β-Si3N4(0001) functionalized with NH2 at 6.0/nm² and NH at 6.0/nm², band of the scissor of NH2 bonded to Si (4 modes per cell) at the reacting site after the step Ru(dmbd)(CO)3 → Ru(dmbd)(CO)2* + CO (dmbd = 2,3-dimethylbutadiene), simulation cell of 1.5 nm² by rev-vdW-DF2 (remark: not checked against measurements; the product may have lower forms) -> infrared intensity (per cell, field normal to the surface) 81 km/mol
α-Al2O3 in R-3c, C on O's site next to C on O's site, charge -1, spin 1/2, about C1 symmetry, nucleus: Al with 5 O at 1.85 to 2.05 Å and 1 C at 1.94 Å, 1.94 Å from the atom with the most spin by PBEsol on HSE06 geometries -> quadrupole coupling eQVzz/h of ²⁷Al -13.5 MHz, net spin on the atom (in its Voronoi cell) 0.009 electrons
a single Mn adatom on bare Si(100), with buckled dimers (p(2×2)) by HSE06+D3(BJ)//r2SCAN+rVV10 (remark: the same calculation in r2SCAN+rVV10 missed its lab check on metal adatoms; the adatom is metastable, as it's lower once it enters or rearranges the surface; D3's coefficients switch near this geometry; functionals disagree on its spin) -> adsorption energy from the free atom (negative if bound) -2.295 eV
Ga-Zn-O in the amorphous phase (Ga:Zn at. ratio 2:1), Ga atom (bonded to 4 O; 3.87 Å from the defect) at an O vacancy (charge 0; the missing O was bonded to 3 Ga; nearest metals Ga at 1.4 Å, Ga at 1.6 Å, Ga at 2.0 Å, Zn at 3.4 Å and Ga at 3.5 Å) by LAK on r2SCAN geometries (remark: such values missed their lab check; a learned potential made the glass) -> quadrupole coupling C_Q of ⁷¹Ga 19.7 MHz
CuAu-I ordered InGaAs2 in P-4m2, No. 115, H interstitial adjacent to the H interstitial, In and Ga in alternate (001) planes (the real alloy is mostly random), charge 0, Cs symmetry, atom: the other of the defect's two H, with 1 H as neighbours by r2SCAN -> on-site force constant (stiffest axis, with all other atoms held) 33.1 eV/Å², on-site force constant (middle axis, with all other atoms held) 0.72 eV/Å², on-site force constant (softest axis, with all other atoms held) 0.68 eV/Å², harmonic zero-point energy with H less that with D 53 meV
bare Ag(111) following bromine adsorption, 13.9 × 10¹⁴ cm⁻² Br added, cell area 0.86 nm² by r2SCAN+rVV10 (remark: a rebuilt layer, which a real surface needn't reach) -> number of broken back bonds in the cell 47
isolated TiO2(101) slab of 6 cation layers cleaved from bulk anatase (I41/amd), 2×1 cell, bare, doped with 1 N for O and 1 F for O per 39 Å² cell, dopants in the outermost cation layer by r2SCAN+rVV10 (remark: not checked against measurements) -> shortest distance from N to F 2.53 Å, mean change in the bond vectors far from the dopants 0.01 Å
solid Cr(C11H14)(CO)3 (C11H14 has SMILES CC1Cc2ccccc2C1C), P212121 molecular crystal, primitive cell of 4 formula units by r2SCAN-D4//rev-vdW-DF2 (remark: the same calculation in rev-vdW-DF2 missed its lab check on differences between like compounds) -> static sublimation energy (no vibrations) 106.9 kJ/mol, sublimation enthalpy at 298 K 101.1 kJ/mol, D4 dispersion part of the static sublimation energy 59.0 kJ/mol
O vacancy in amorphous In–Hf–Zn–O with a cation ratio In:Hf:Zn of 3:1:2, avg. over sites by HSE06 (remark: a learned potential made the glass; not checked against measurements) -> lowest single-hop barrier (charge +2, the vacancy moves) 0.54 eV
formation of CHOH* and O* from HCOOH* on the Rh(211) slab with EtCp preadsorbed at a surface density of 1.7 nm⁻², A = 1.78 nm² by optB88-vdW//rev-vdW-DF2 (remark: the same calculation in rev-vdW-DF2 missed its lab check on clean surfaces' barriers; any barrier to entering the layer is left out) -> energy of the transition state relative to the gas-phase reactant -0.22 eV
In-Zn-O in the amorphous phase (In:Zn at. ratio 1:3), In atom (bonded to 5 O; 2.95 Å from the defect) at an O vacancy (charge +2; the missing O was bonded to 2 In and 2 Zn; nearest metals Zn at 2.1 Å, Zn at 2.5 Å, In at 2.5 Å, Zn at 2.9 Å and In at 2.9 Å) by r2SCAN (remark: such values missed their lab check, which had only other elements; a learned potential made the glass; includes a lasting rearrangement of the glass; the sign means little, as η is near 1) -> quadrupole coupling C_Q of ¹¹⁵In 264 MHz, field-gradient asymmetry η 0.91
B at the Σ5 CSL twist boundary on the (001) plane of fcc Cu, interstitial segregant, 3.13 atoms/nm² of boundary by LAK + Landauer transport (remark: the same calculation in r2SCAN missed its lab check on pure metals' clean boundaries; the solute changed the boundary's structure; may not be converged) -> specific resistance added to the clean boundary's 0.161 fΩ m², specific resistance 0.318 fΩ m², mean electron reflection probability 26.0 %, Landauer conductance per area 0.8172 ×10¹⁵ S/m²